Relaxed structures from a DFT study of the aqueous cleavage of the Si-Ge bond of Si(OH)3-Ge(GeH3)3 (a cluster model of SiGe) by OH⁻; 3 further explicit waters

They can include metastable forms and fragments. Learned potentials proposed many of the starting structures.

The reactants' complex (4 Ge, 19 H, 7 O and 1 Si atoms, charge -1, singlet), relaxed in B3LYP-D4 in a continuum of water:
31
pbc="F F F"
O 1.754 -1.008 0.425
Si 0.28 -1.041 1.033
O 0.188 -0.666 2.646
O -0.456 -2.527 0.993
Ge -1.106 0.513 -0.167
Ge -1.162 0.109 -2.575
Ge -0.327 2.815 0.087
Ge -3.429 0.482 0.585
O 1.965 -2.088 -1.952
O -0.304 -3.561 -1.56
O 1.808 1.46 3.302
O 3.092 1.189 0.911
H 1.915 -1.637 -1.047
H 0.742 0.098 2.941
H -0.464 -2.958 0.103
H -1.766 -1.274 -2.917
H 0.253 0.158 -3.2
H -2.018 1.168 -3.309
H -1.294 3.823 -0.579
H 1.06 3.021 -0.568
H -0.197 3.217 1.574
H -3.542 0.822 2.089
H -4.066 -0.913 0.383
H -4.307 1.5 -0.181
H 1.752 -1.388 -2.588
H -1.005 -3.132 -2.076
H 0.52 -3.064 -1.803
H 2.431 1.233 4.008
H 2.347 1.445 2.468
H 2.752 1.862 0.303
H 2.589 0.343 0.672

The products' complex (4 Ge, 19 H, 7 O and 1 Si atoms, charge -1, singlet), relaxed in B3LYP-D4 in a continuum of water:
31
pbc="F F F"
O 2.558 3.537 -1.092
Si 1.54 2.298 -0.646
O 2.4 1.547 0.575
O 1.575 1.342 -1.989
Ge -0.225 -1.415 0.547
Ge -2.406 -2.227 -0.164
Ge 1.549 -2.351 -0.832
Ge 0.186 -1.856 2.905
O -0.756 0.202 -2.863
O -2.131 1.723 -1.091
O 0.09 2.742 -0.181
O -0.644 2.228 2.32
H 2.756 4.191 -0.406
H 1.904 0.901 1.099
H 0.736 0.91 -2.285
H -2.607 -3.702 0.241
H -2.55 -2.13 -1.699
H -3.538 -1.394 0.476
H 1.687 -3.867 -0.574
H 2.906 -1.687 -0.515
H 1.252 -2.152 -2.334
H 1.573 -1.322 3.326
H -0.877 -1.167 3.789
H 0.147 -3.37 3.203
H -0.791 -0.724 -2.576
H -2.461 1.147 -0.386
H -1.358 0.686 -2.238
H -1.273 2.121 -0.724
H -0.224 0.112 0.366
H -0.349 2.416 1.379
H -0.671 1.261 2.372

An intermediate (4 Ge, 19 H, 7 O and 1 Si atoms, charge -1, singlet), relaxed in B3LYP-D4 in a continuum of water:
31
pbc="F F F"
O 1.564 -0.712 -0.226
Si 0.907 0.819 -0.549
O 1.55 2.173 0.222
O -0.479 0.903 -1.518
Ge -0.592 0.363 1.55
Ge 0.646 -0.202 3.589
Ge -1.936 2.281 2.299
Ge -2.285 -1.411 1.447
O -0.073 -2.818 -1.265
O 2.125 -0.681 -3.968
O -0.581 -1.125 -3.474
O 1.886 1.108 -1.96
H 2.296 -0.934 -0.827
H 1.235 2.334 1.122
H -1.308 0.763 -1.038
H 1.686 0.892 3.952
H 1.453 -1.518 3.432
H -0.231 -0.388 4.856
H -2.771 2.033 3.585
H -2.954 2.741 1.22
H -1.058 3.526 2.6
H -1.672 -2.83 1.544
H -3.344 -1.326 2.579
H -3.084 -1.375 0.117
H 0.457 -2.16 -0.77
H 2.333 -0.186 -4.775
H 0.344 -1.058 -3.803
H -0.311 -2.33 -2.085
H -0.64 -0.367 -2.852
H 2.756 1.479 -1.758
H 2.079 0.004 -3.248

An intermediate (4 Ge, 19 H, 7 O and 1 Si atoms, charge -1, singlet), relaxed in B3LYP-D4 in a continuum of water:
31
pbc="F F F"
O -0.058 -2.946 2.18
Si 1.023 -1.73 2.307
O 2.129 -2.133 3.446
O 1.944 -1.515 0.971
Ge 0.137 -0.12 -1.57
Ge -0.341 -0.251 -4.005
Ge 2.097 1.382 -1.852
Ge -1.493 1.708 -1.156
O 0.189 -0.367 2.674
O -1.939 -2.263 0.348
O -2.508 -0.172 2.061
O 1.008 2.026 1.825
H 0.556 0.515 2.388
H 1.824 -2.309 4.348
H 1.457 -1.228 0.163
H 0.682 -1.138 -4.773
H -1.723 -0.899 -4.31
H -0.36 1.094 -4.793
H 1.901 2.685 -2.685
H 2.68 1.89 -0.494
H 3.31 0.668 -2.52
H -2.971 1.228 -1.255
H -1.423 2.959 -2.084
H -1.403 2.304 0.286
H -1.561 -0.187 2.334
H -1.348 -1.844 -0.311
H -0.791 -2.799 1.524
H -2.285 -1.497 0.869
H -2.62 0.679 1.611
H 0.213 2.33 1.354
H 1.673 1.928 1.12
